{"formula": "rearranged form of amorphous SiO2 with OH, then modified (added HCl: 1.4 per nm²)", "case": "recoil ejection of H2O from the surface, kick along the outward normal to the group H2O as a whole, which has no covalent bonds to the surface and whose O lies 2.30 Å below the highest atom, 1.45 nm² cell at 0 K, one trajectory after a recoil of 1.096 eV", "xc": "r²SCAN molecular dynamics", "remark": "may be off, as the trajectory didn't conserve energy well; a learned potential made the glass", "height gain of the H2O after 16.3 fs [Å]": 0.55, "height gain of the H2O after 31.3 fs [Å]": 1.02, "height gain of the H2O after 47.8 fs [Å]": 1.53, "height gain of the H2O after 65.09 fs [Å]": 2.03, "height gain of the H2O after 83.91 fs [Å]": 2.52, "height gain of the H2O after 104.91 fs [Å]": 3.00}
{"formula": "hydroxyl-covered monoclinic HfO2(-111) with OH densities of 2.3 nm⁻² (terminal) and 2.3 nm⁻² (bridging)", "case": "surface O atom (bonded to 2 Hf; 0.7 Å below the adsorbate-free surface's top heavy atom) beside the adsorbed product of the step O-H* + O-MoO2Cl* → (O)2MoO2* + HCl (earlier: MoO2Cl2 binds at O-H and loses Cl as HCl), adsorbate coverage of 0.76 per nm²", "xc": "PBEsol ΔSCF on r²SCAN+rVV10 geometries", "remark": "its lab check passed, but had no case like this; the product may have lower forms", "O 1s core ionization energy (relative to the vacuum level of the surface with no adsorbate, calibrated using one experimental peak) [eV]": 534.40, "O 1s chemical shift referenced to the substrate's own O 1s line [eV]": -0.95}
{"formula": "Si", "sg": "Fd-3m", "case": "interstitial sodium atom at a pure-edge Lomer dislocation, Burgers vector 1/2⟨110⟩, line along ⟨110⟩, glide plane (001), core structure: 5/7 ring, one defect per 15.4 Å of line", "xc": "DFT (r2SCAN)", "remark": "this method missed its lab check; the crystal between the cell's cores is strongly sheared", "segregation energy to the dislocation with E_F at VBM + 0.21 eV, sign chosen so that positive means attraction [eV]": 1.67, "segregation energy to the dislocation with E_F at VBM + 0.54 eV, sign chosen so that positive means attraction [eV]": 1.67}
{"formula": "amorphous indium gallium oxide with an atomic In:Ga ratio of 2:1", "case": "O atom (bonded to 1 In and 2 Ga; 3.05 Å from the defect) at interstitial H (charge -1; as a hydroxyl; nearest metals In at 2.5 Å, In at 2.7 Å, In at 2.7 Å, In at 2.7 Å and In at 2.8 Å)", "xc": "LAK on r²SCAN geometries", "remark": "such values missed their lab check; a learned potential made the glass; metals trap two of the electrons, and in HSE06 such forms are almost never as stable as charge +1; includes a lasting rearrangement of the glass", "oxygen-17 quadrupolar coupling C_Q [MHz]": 4.54}